When Sn2BiTaO6 (space group Pmm2, #25) is calculated with r²SCAN+rVV10, the electron band mass is 0.64 m₀.
We ran r²SCAN+D3(BJ) on CdHgZn2S4 (space group P3m1, #156) (at 2 GPa) and found that its electron band mass is 0.15 m₀.
We ran vdW-DF2 on Sc3Al2GaN6 (space group Pmm2, #25) (lattice parameters set to Sc3Al2InN6 values) and found that its electron band mass is 0.42 m₀.
When 4H-SiC is calculated with PBE+rVV10L, the electron band mass is 0.35 m₀. As measured, it has an electron mass of 0.4 m_e (4H, per valley with 3 valleys, used for Richardson constant on (0001)).
We ran DFT-PBE on LiAg3Cl4 (space group P-43m) and found that its electron band mass is 0.39 m₀.
We ran DFT-PBE on Al5P3As2 (space group R3m) and found that its electron band mass is 0.33 m₀.
When BiLuAl2O6 (space group I-42m, #121) (at 4 GPa) is calculated with LAK, the electron band mass is 0.33 m₀.
When cubic CsPbBr3 (+3% [110] uniaxial strain, lateral dimensions fixed) is calculated with DFT (r2SCAN) (remark: doubtful: the result may have an error that comes from the set-up or the analysis), the electron band mass is 0.26 m₀.
When Al2BP3 (space group P3m1, #156) is calculated with DFT (r2SCAN) (remark: doubtful), the electron band mass is 0.35 m₀.
We ran DFT-PBEsol on BaPbZr2O6 (space group Amm2, #38) and found that its electron band mass is 0.62 m₀.
We ran DFT (r2SCAN) on LuScGa6N8 (space group C2/m, #12) (remark: doubtful: the gap is so narrow that the bands may be inverted) and found that its electron band mass is 0.20 m₀.
When AlTaO4 (space group Pbcn, #60) (+2% axial strain in the [010] direction) is calculated with DFT-PBEsol, the electron band mass is 0.87 m₀.